An O atom (bonded to 3 In and 1 Ga; 2.69 Å from the defect) at an O vacancy holding two H (charge +2; as one H on metal and a hydroxyl; the missing O was bonded to 2 In and 1 Ga; nearest metals Ga at 1.8 Å, In at 2.3 Å, In at 2.9 Å, In at 3.7 Å and Ga at 3.7 Å) in a-In-Ga-O (cation ratio In:Ga = 1:1) was studied in HSE06 on r2SCAN geometries (remark: such values missed their lab check; a learned potential made the glass), where its quadrupole coupling C_Q of ¹⁷O equals 2.79 MHz.
An O atom (bonded to 3 Ga; 3.29 Å from the defect) at an O vacancy holding two H (charge +2; as one H on metal and a hydroxyl; the missing O was bonded to 2 Ga and 2 Zn; nearest metals Ga at 1.9 Å, Zn at 1.9 Å, Ga at 2.4 Å, Zn at 2.5 Å and Zn at 3.3 Å) in amorphous Ga-Zn oxide (Ga:Zn = 2:1) was studied in r²SCAN (remark: such values missed their lab check; a learned potential made the glass), where its quadrupole coupling C_Q of ¹⁷O equals 7.33 MHz and its field-gradient asymmetry η equals 0.39.
An O atom (bonded to 1 Ga and 3 Zn; 3.04 Å from the defect) at an O vacancy (charge 0; the missing O was bonded to 1 Ga and 3 Zn; nearest metals Ga at 1.4 Å, Zn at 1.7 Å, Zn at 2.0 Å, Zn at 2.3 Å and Zn at 3.4 Å) in a-Ga-Zn-O (cation ratio Ga:Zn = 1:5) was studied in HSE06 on r2SCAN geometries (remark: such values missed their lab check; a learned potential made the glass), where its quadrupole coupling C_Q of ¹⁷O equals 2.82 MHz.
An O atom (bonded to 2 In and 2 Zn; 3.57 Å from the defect) at interstitial H (charge -1; as a hydroxyl; nearest metals Zn at 2.4 Å, Zn at 2.5 Å, Zn at 2.6 Å, Zn at 2.8 Å and In at 3.3 Å) in a-In-Zn-O (cation ratio In:Zn = 1:1) was studied in LAK on r2SCAN geometries (remark: such values missed their lab check; a learned potential made the glass; it may ionize in a larger cell; metals trap two of the electrons, and in HSE06 such forms are almost never as stable as charge +1), where its quadrupole coupling C_Q of ¹⁷O equals 0.96 MHz.
An O atom (bonded to 1 In and 2 Ga; 2.78 Å from the defect) at an O vacancy (charge 0; the missing O was bonded to 1 In and 2 Ga; nearest metals Ga at 1.3 Å, In at 1.9 Å, Ga at 2.0 Å, Zn at 3.3 Å and Ga at 3.4 Å) in In-Ga-Zn oxide (amorphous, 1:4:1 metal atomic ratio) was studied in LAK on r2SCAN geometries (remark: such values missed their lab check; a learned potential made the glass; the sign means little, as η is near 1), where its quadrupole coupling C_Q of ¹⁷O equals -3.37 MHz.
Within HSE06 on r2SCAN geometries, an O atom (bonded to 1 In and 3 Zn; to 1 In and 2 Zn without the defect; 2.21 Å from the defect) at an O vacancy (charge +2; the missing O was bonded to 2 In and 2 Zn; nearest metals In at 2.1 Å, Zn at 2.4 Å, In at 2.5 Å, Zn at 2.7 Å and Zn at 2.9 Å) in In-Ga-Zn oxide (amorphous, 5:1:3 metal atomic ratio) (remark: such values missed their lab check; a learned potential made the glass; includes a lasting rearrangement of the glass) is found to have a quadrupole coupling C_Q of ¹⁷O of -1.57 MHz.
An O atom (bonded to 1 In, 1 Ga and 1 Zn at 1.81 to 2.07 Å) in In-Ga-Zn oxide (amorphous, 2:1:3 metal atomic ratio) (defect-free, quenched sample 7) was studied in r2SCAN with semicore states (remark: such values missed their lab check; a learned potential made the glass), where its quadrupole coupling C_Q of ¹⁷O equals -3.93 MHz.
Within r²SCAN, an O atom (bonded to 1 Ga and 3 Zn; 2.90 Å from the defect) at interstitial H (charge -1; as H on metal; nearest metals Ga at 1.6 Å, Zn at 1.7 Å, Zn at 2.8 Å, Ga at 3.1 Å and Zn at 3.4 Å) in amorphous Ga-Zn oxide (Ga:Zn = 1:2) (remark: such values missed their lab check; a learned potential made the glass; usually not the lowest form at this charge; includes a lasting rearrangement of the glass) is found to have a quadrupole coupling C_Q of ¹⁷O of -2.40 MHz and a field-gradient asymmetry η of 0.28.
An O atom (bonded to 3 Ga at 1.87 to 1.95 Å) (the lower in coupling of 2 such) in a-Ga-Zn-O (cation ratio Ga:Zn = 5:1) (defect-free, quenched sample 3) was studied in LAK on r2SCAN geometries (remark: such values missed their lab check; a learned potential made the glass; the sign means little, as η is near 1), where its quadrupole coupling C_Q of ¹⁷O equals 4.44 MHz.
Within r2SCAN with semicore states, an O atom (bonded to 2 In and 2 Zn at 2.02 to 2.13 Å) in In-Ga-Zn oxide (amorphous, 5:1:6 metal atomic ratio) (defect-free, quenched sample 7) (remark: such values missed their lab check; a learned potential made the glass) is found to have a quadrupole coupling C_Q of ¹⁷O of 3.03 MHz.
Within LAK on r2SCAN geometries, an O atom (bonded to 3 Ga; 2.30 Å from the defect) at an O vacancy holding two H (charge 0; as two H on metals; the missing O was bonded to 3 Ga; nearest metals Ga at 1.7 Å, Ga at 2.1 Å, Ga at 2.9 Å, Ga at 3.2 Å and Ga at 3.5 Å) in glassy Ga<sub>2</sub>O<sub>3</sub> (remark: such values missed their lab check; a learned potential made the glass) is found to have a quadrupole coupling C_Q of ¹⁷O of 5.27 MHz.
Within r²SCAN, an O atom (bonded to 2 In and 2 Zn; 3.06 Å from the defect) at an O vacancy (charge +2; the missing O was bonded to 2 In and 1 Zn; nearest metals Zn at 2.2 Å, In at 2.6 Å, In at 2.6 Å, Zn at 2.9 Å and In at 3.1 Å) in In-Ga-Zn oxide (amorphous, 3:1:2 metal atomic ratio) (remark: such values missed their lab check; a learned potential made the glass) is found to have a quadrupole coupling C_Q of ¹⁷O of -2.05 MHz and a field-gradient asymmetry η of 0.74.
Within HSE06 on r2SCAN geometries, an O atom (bonded to 1 In and 3 Zn; 2.91 Å from the defect) at interstitial H (charge -1; as a hydroxyl; nearest metals Zn at 2.4 Å, Zn at 2.5 Å, Zn at 2.7 Å, Zn at 2.8 Å and Zn at 2.8 Å) in a-In-Zn-O (cation ratio In:Zn = 1:5) (remark: such values missed their lab check; a learned potential made the glass; it may ionize in a larger cell; metals trap two of the electrons, and in HSE06 such forms are almost never as stable as charge +1) is found to have a quadrupole coupling C_Q of ¹⁷O of -2.49 MHz.
An O atom (bonded to 3 In and 1 Zn; to 3 In without the defect; 2.71 Å from the defect) at an O vacancy holding two H (charge 0; as two H on metals; the missing O was bonded to 2 In and 2 Zn; nearest metals Zn at 1.9 Å, In at 2.4 Å, Zn at 2.6 Å, In at 2.8 Å and Zn at 3.0 Å) in a-In-Zn-O (cation ratio In:Zn = 1:2) was studied in HSE06 on r2SCAN geometries (remark: such values missed their lab check; a learned potential made the glass; the sign means little, as η is near 1), where its quadrupole coupling C_Q of ¹⁷O equals -3.83 MHz.
An O atom (bonded to 3 In; 3.17 Å from the defect) at an O vacancy holding one H (charge -1; as H on metal; the missing O was bonded to 2 In, 1 Ga and 1 Zn; nearest metals Ga at 2.1 Å, In at 2.1 Å, Zn at 2.5 Å, In at 2.5 Å and In at 3.6 Å) in In-Ga-Zn oxide (amorphous, 3:2:1 metal atomic ratio) was studied in r²SCAN (remark: such values missed their lab check; a learned potential made the glass; metals trap two of the electrons, and in HSE06 such forms are almost never as stable as charge +1; includes a lasting rearrangement of the glass), where its quadrupole coupling C_Q of ¹⁷O equals 4.45 MHz and its field-gradient asymmetry η equals 0.37.
An O atom (bonded to 4 In; 2.70 Å from the defect) at interstitial H (charge -1; as H on metal; nearest metals In at 1.8 Å, In at 2.6 Å, In at 2.9 Å, In at 3.0 Å and In at 3.1 Å) in In-Ga-Zn oxide (amorphous, 10:1:1 metal atomic ratio) was studied in HSE06 on r2SCAN geometries (remark: such values missed their lab check; a learned potential made the glass; the structure isn't a minimum in HSE06; usually not the lowest form at this charge), where its quadrupole coupling C_Q of ¹⁷O equals 1.20 MHz.
Within LAK on r2SCAN geometries, an O atom (bonded to 2 Ga and 1 Zn; 4.00 Å from the defect) at an O vacancy holding two H (charge 0; as two H on metals; the missing O was bonded to 1 Ga and 3 Zn; nearest metals Zn at 1.7 Å, Zn at 2.0 Å, Ga at 2.3 Å, Zn at 2.9 Å and Ga at 3.2 Å) in amorphous In-Ga-Zn oxide (In:Ga:Zn = 1:3:2) (remark: such values missed their lab check; a learned potential made the glass) is found to have a quadrupole coupling C_Q of ¹⁷O of 5.45 MHz.
An O atom (bonded to 3 In and 1 Ga; 2.62 Å from the defect) at an O vacancy (charge +2; the missing O was bonded to 2 In and 1 Ga; nearest metals In at 2.2 Å, In at 2.2 Å, Ga at 2.9 Å, In at 3.1 Å and Ga at 3.2 Å) in a-In-Ga-O (cation ratio In:Ga = 2:1) was studied in HSE06 on r2SCAN geometries (remark: such values missed their lab check; a learned potential made the glass), where its quadrupole coupling C_Q of ¹⁷O equals -2.85 MHz.
Within r²SCAN, an O atom (bonded to 1 Ga and 3 Zn; 2.95 Å from the defect) at an O vacancy holding one H (charge +1; as H on metal; the missing O was bonded to 2 Ga and 1 Zn; nearest metals Zn at 1.9 Å, Ga at 2.0 Å, Ga at 3.1 Å, Zn at 3.3 Å and Zn at 3.5 Å) in a-Ga-Zn-O (cation ratio Ga:Zn = 1:1) (remark: such values missed their lab check; a learned potential made the glass) is found to have a quadrupole coupling C_Q of ¹⁷O of -2.37 MHz and a field-gradient asymmetry η of 0.73.
An O atom (bonded to 1 In and 2 Ga; 2.14 Å from the defect) at interstitial H (charge +1; as a hydroxyl; nearest metals Ga at 2.4 Å, Ga at 2.4 Å, Ga at 3.0 Å, Ga at 3.1 Å and In at 3.4 Å) in a-In-Ga-O (cation ratio In:Ga = 1:2) was studied in HSE06 on r2SCAN geometries (remark: such values missed their lab check; a learned potential made the glass), where its quadrupole coupling C_Q of ¹⁷O equals 3.13 MHz.
Within LAK on r2SCAN geometries, an O atom (bonded to 1 In and 2 Ga at 1.87 to 2.27 Å) in amorphous In-Ga oxide (In:Ga = 3:1) (defect-free, quenched sample 5) (remark: such values missed their lab check; a learned potential made the glass) is found to have a quadrupole coupling C_Q of ¹⁷O of -3.99 MHz.
An O atom (bonded to 2 In and 2 Zn; 2.87 Å from the defect) at an O vacancy holding one H (charge -1; as H on metal; the missing O was bonded to 2 In and 1 Zn; nearest metals In at 1.5 Å, In at 1.8 Å, Zn at 2.1 Å, Ga at 3.3 Å and Zn at 3.5 Å) in amorphous InGaZnO<sub>4</sub> with a low mass density of 5.24 g cm⁻³ was studied in HSE06 on r2SCAN geometries (remark: such values missed their lab check; a learned potential made the glass; it may ionize in a larger cell; metals trap two of the electrons, and in HSE06 such forms are almost never as stable as charge +1), where its quadrupole coupling C_Q of ¹⁷O equals -1.18 MHz.
Within LAK on r2SCAN geometries, an O atom (bonded to 3 Ga; 3.82 Å from the defect) at an O vacancy (charge +2; the missing O was bonded to 1 In, 1 Ga and 1 Zn; nearest metals Zn at 2.3 Å, In at 2.4 Å, Ga at 2.6 Å, In at 3.0 Å and In at 3.2 Å) in In-Ga-Zn oxide (amorphous, 2:3:1 metal atomic ratio) (remark: such values missed their lab check; a learned potential made the glass; includes a lasting rearrangement of the glass) is found to have a quadrupole coupling C_Q of ¹⁷O of 4.65 MHz.
An O atom (bonded to 2 In and 1 Ga; 3.33 Å from the defect) at interstitial H (charge -1; as H on metal; nearest metals Ga at 1.6 Å, In at 2.8 Å, In at 3.1 Å, In at 3.3 Å and Ga at 3.3 Å) in amorphous In-Ga-Zn oxide (In:Ga:Zn = 4:1:1) was studied in LAK on r2SCAN geometries (remark: such values missed their lab check; a learned potential made the glass; usually not the lowest form at this charge), where its quadrupole coupling C_Q of ¹⁷O equals 3.73 MHz.
An O atom (bonded to 3 In; 2.91 Å from the defect) at an O vacancy with one H 3.1 Å away (charge -1; as H on metal; the missing O was bonded to 3 In; the metals nearest to the vacant site are In at 1.5 Å, In at 2.1 Å, In at 2.4 Å, Zn at 2.4 Å and In at 3.6 Å) in a-In-Zn-O (cation ratio In:Zn = 2:1) was studied in r²SCAN (remark: such values missed their lab check; a learned potential made the glass; it may ionize in a larger cell; metals trap two of the electrons, and in HSE06 such forms are almost never as stable as charge +1; includes a lasting rearrangement of the glass), where its quadrupole coupling C_Q of ¹⁷O equals 5.41 MHz and its field-gradient asymmetry η equals 0.54.
Within r²SCAN, an O atom (bonded to 4 In; 3.48 Å from the defect) (the higher in coupling of 2 such) at an O vacancy (charge +2; the missing O was bonded to 3 In; nearest metals In at 2.2 Å, In at 2.3 Å, In at 2.4 Å, In at 3.1 Å and In at 3.2 Å) in amorphous In2O3 (remark: such values missed their lab check; a learned potential made the glass; the sign means little, as η is near 1) is found to have a quadrupole coupling C_Q of ¹⁷O of 2.44 MHz and a field-gradient asymmetry η of 0.91.
Within r²SCAN, an O atom (bonded to 4 In; 3.81 Å from the defect) at interstitial H (charge +1; as a hydroxyl; nearest metals Zn at 2.3 Å, In at 2.4 Å, In at 2.4 Å, In at 2.6 Å and In at 3.7 Å) in amorphous In-Zn oxide (In:Zn = 5:1) (remark: such values missed their lab check; a learned potential made the glass) is found to have a quadrupole coupling C_Q of ¹⁷O of 1.57 MHz and a field-gradient asymmetry η of 0.67.
Within LAK on r2SCAN geometries, an O atom (bonded to 3 In, 1 Ga and 1 Zn; to 1 In, 1 Ga and 1 Zn without the defect; 3.82 Å from the defect) at an O vacancy (charge +2; the missing O was bonded to 1 In, 1 Ga and 1 Zn; nearest metals In at 2.1 Å, Ga at 2.1 Å, Zn at 2.4 Å, In at 3.2 Å and Ga at 3.3 Å) in In-Ga-Zn oxide (amorphous, 3:1:1 metal atomic ratio) (remark: such values missed their lab check; a learned potential made the glass; the sign means little, as η is near 1) is found to have a quadrupole coupling C_Q of ¹⁷O of -2.56 MHz.
Within LAK on r2SCAN geometries, an O atom (bonded to 3 Ga at 1.85 to 1.98 Å) in a-In-Ga-O (cation ratio In:Ga = 1:5) (defect-free, quenched sample 8) (remark: such values missed their lab check; a learned potential made the glass) is found to have a quadrupole coupling C_Q of ¹⁷O of 4.96 MHz.
An O atom (bonded to 4 Zn; 3.32 Å from the defect) at interstitial H (charge -1; as H on metal; nearest metals Zn at 1.6 Å, Zn at 1.8 Å, Ga at 2.5 Å, Zn at 3.1 Å and In at 3.2 Å) in In-Ga-Zn oxide (amorphous, 1:3:6 metal atomic ratio) was studied in LAK on r2SCAN geometries (remark: such values missed their lab check; a learned potential made the glass; usually not the lowest form at this charge), where its quadrupole coupling C_Q of ¹⁷O equals 2.67 MHz.
An O atom (bonded to 2 In and 2 Zn; 3.09 Å from the defect) at interstitial H (charge -1; as a hydroxyl; nearest metals Zn at 2.5 Å, Zn at 2.5 Å, Ga at 2.6 Å, Ga at 2.6 Å and Ga at 2.9 Å) in In-Ga-Zn oxide (amorphous, 1:2:1 metal atomic ratio) was studied in HSE06 on r2SCAN geometries (remark: such values missed their lab check; a learned potential made the glass; metals trap two of the electrons, and in HSE06 such forms are almost never as stable as charge +1; includes a lasting rearrangement of the glass), where its quadrupole coupling C_Q of ¹⁷O equals 3.70 MHz.
An O atom (bonded to 4 Zn at 1.95 to 2.02 Å) in a-In-Zn-O (cation ratio In:Zn = 1:3) (defect-free, quenched sample 7) was studied in r2SCAN with semicore states (remark: such values missed their lab check; a learned potential made the glass), where its quadrupole coupling C_Q of ¹⁷O equals -1.56 MHz.